DFT results

At the r²SCAN level, Sc5Rh6Si6 (Im-3m) shows a density ρ of 6.10 g/cm3, an energy relative to the most stable decomposition products of 123 meV atom⁻¹, a crystal binding energy relative to isolated atoms of 5.78 eV/atom and a DOS at EF of 0.48 per eV per atom.

At the r²SCAN level, Sc3Zr3C2S4 (P-6m2, hexagonal) shows an enthalpy of formation of -1.68 eV/atom.

At the r2SCAN+U level, Sr5Co2Fe2O11 (Immm, orthorhombic) shows a net magnetic moment μ of 0.00 μ_B/atom.

According to GGA-PBE, Cs2CuF5 (I4/mmm, tetragonal) has an average volume per atom of 22.5 Å³ per atom.